Computed values

crystal	symmetry	case	method	remark	result
LaRh2Pt3	Cmmm	-	DFT-HSE06	-	volume 17.9 Å³ per atom
HfCo2Cu	P4/mmm	-	BEEF-vdW	-	lowest optical phonon at the zone centre (negative if imaginary) 138.5 cm⁻¹
Sc4GaAlN6	Amm2	cell parameters taken from Sc4InAlN6	DFT-HSE06	-	calculated smallest direct gap 1.796 eV
Hg2Zn3SSe4	R3m	under biaxial strain of +1.2% in the (11-20) plane	GW (G₀W₀@r2SCAN)	-	calculated band gap 0.60 eV
NbMn4Pb	F-43m	-	DFT-PBEsol	-	elastic constant C44 60.08 GPa; largest spin moment on one atom 1.053 μB; Poisson's ratio (Hill average) 0.358; longitudinal speed of sound in a polycrystal 5.145 km/s; transverse speed of sound in a polycrystal 2.422 km/s; elastic Debye temperature 341.5 K
TlCuS	P4/nmm	-	r2SCAN+rVV10	doubtful: the gap is so narrow that the bands may be inverted	hole mass (harmonic mean over directions) 0.537 m_e
CdAt2	R-3m	at 1 GPa	HSE06+D3	-	calculated smallest direct gap 2.325 eV
MgVO3	Cmcm	uniaxial [001] strain of -3%	DFT-r2SCAN	-	net moment 0.20 μB per atom